Calculated properties

erbium-doped ZrO₂ in the polar Pca2_1 phase, Er on 6.25% of cation sites with compensating V_O on 1.56% of O sites, stress-free, one quasi-random Zr30Er2O63 cell by DFT-HSE06 (remark: not checked against measurements) → lattice parameter a 5.278 Å, lattice constant b 5.073 Å, c 5.110 Å
MgCu2-type Al₂Sc by r²SCAN + SOC (remark: not checked against measurements) → ballistic conductance per unit area across the (001) plane 0.527 ×10¹⁵ S/m², ballistic conductance per unit area across the (110) plane 0.543 ×10¹⁵ S/m², ballistic conductance per unit area across the (111) plane 0.543 ×10¹⁵ S/m², orientation-averaged ballistic conductance per unit area 0.541 ×10¹⁵ S/m²